Calculated properties

Q: What does B3LYP-D4/C-PCM with no outer waters give for [WO₂(C₉H₆NO)(OH)(H₂O)] in aqueous solution (distorted octahedral, singlet, ligand bound by 1 phenolic O and 1 ring N; ligand, in any protonation state: 8-hydroxyquinolinate)?
A: The highest ν_harm is 3821 cm-1.

Q: What does B3LYP-D4/C-PCM with no outer waters give for the dication [RuO₂(H₂O)₄]²⁺ in water (spin-1 octahedral complex)?
A: The highest ν_harm is 3785 cm-1.

Task: estimate the B3LYP-D4/C-PCM with no outer waters result for the [Si(C₆H₄O₂)₃]²⁻ dianion in the aqueous phase (octahedral, singlet, ligand bound by 6 phenolic O; ligand, in any protonation state: catecholate).
Answer: highest ν_harm 3192 cm-1

Q: What does B3LYP-D4/C-PCM with no outer waters give for aqueous [Al(C2H6O2)(H2O)5]³⁺ (octahedral, singlet, ligand bound by 1 alcohol OH, protonated at alcohol O and coordinated alcohol O; ligand, in any protonation state: ethylene glycol)?
A: The highest ν_harm is 3802 cm-1.

Q: What does B3LYP-D4/C-PCM with no outer waters give for [Pb(HO₂)(OH)(H₂O)₂] in aqueous solution (distorted seesaw, singlet, ligand bound by 1 O, protonated at O; ligand, in any protonation state: peroxide)?
A: The highest ν_harm is 3828 cm-1.

Task: estimate the B3LYP-D4/C-PCM with no outer waters result for aqueous [VO2(H3SiO4)(OH)]⁻ (tetrahedral, singlet, ligand bound by 1 O, protonated at O ×3; ligand, in any protonation state: silicate).
Answer: highest ν_harm 3813 cm-1

Q: What does B3LYP-D4/C-PCM with no outer waters give for [SnCl(OH)(H₂O)₂] in aqueous solution (seesaw geometry, singlet state)?
A: The highest ν_harm is 3822 cm-1.

Q: What does B3LYP-D4/C-PCM with no outer waters give for the [Zn(C₃H₂O₄)(OH)(H₂O)₃]⁻ anion in water (distorted trigonal bipyramidal, singlet, ligand bound by 1 carboxyl O; ligand, in any protonation state: malonate)?
A: The highest ν_harm is 3834 cm-1.

Task: estimate the B3LYP-D4/C-PCM with no outer waters result for the dication [ScF(H₂O)₅]²⁺ in water (geometry: octahedral, multiplicity: 1).
Answer: highest ν_harm 3837 cm-1

Task: estimate the B3LYP-D4/C-PCM with no outer waters result for the dication [Ir(OH)(H₂O)₅]²⁺ in water (geometry: octahedral, multiplicity: 1).
Answer: highest ν_harm 3783 cm-1

Task: estimate the B3LYP-D4/C-PCM with no outer waters result for aqueous [Cu(SO4)(OH)]²⁻ (linear, singlet, ligand bound by 1 sulfuryl O; ligand, in any protonation state: sulfate).
Answer: highest ν_harm 3796 cm-1

Q: What does B3LYP-D4/C-PCM with no outer waters give for [MoF(OH)₂(H₂O)₃] in aqueous solution (octahedral, S = 3/2)?
A: The highest ν_harm is 3816 cm-1.